First-principles data

| crystal | space group | method | remark | energy relative to the composition-weighted average of Y8C3N and Lu8C3N in their R-3m forms [meV/atom] |
|---|---|---|---|---|
| Y7LuC3N | R3m, no. 160 | r2SCAN+SOC | doubtful: it includes the strain energy of another functional's geometry | 0.242 |